Calculated properties

Compound, Space group, Case, Method, Remark, Highest Γ-point phonon frequency [cm⁻¹]
calcium hafnium oxide (CaHfO₃), No. 148, -, PBEsol, without LO-TO splitting, 655
BaAu₂SiTe₃Se, No. 1, uniaxial strain ε = -1.6% along [100], HSE06, without LO-TO splitting, 400
TiPd3Si8, Pm-3m, -, PBEsol, without LO-TO splitting, 379
Hf4CN3, Pmmm, -, HSE06, without LO-TO splitting, 625
TiNbAu, No. 164, -, PBEsol, without LO-TO splitting, 277
K₄H₄TeSSe₂, No. 8, -, PBEsol, without LO-TO splitting, 2480
MgIr₂Sn₂, No. 164, -, MACE-MPA-0 (machine-learned potential), without LO-TO splitting, 270
ordered In₀.₈Ga₀.₂Sb, No. 160, -, PBEsol, without LO-TO splitting, 202
Mg₂NiAl₃, No. 194, -, PBEsol, without LO-TO splitting, 470
LaPtI, No. 164, (0001) plane strained biaxially by +2.25%, MACE-MPA-0+D3(BJ) (machine-learned potential), without LO-TO splitting, 156
CuPd₂, No. 139, -, PET-OMAD-S (machine-learned potential), without LO-TO splitting, 228
Sr4Au4As3P, Imm2, -1% biaxial strain in the (001) plane, MACE-MPA-0 (machine-learned potential), without LO-TO splitting, 268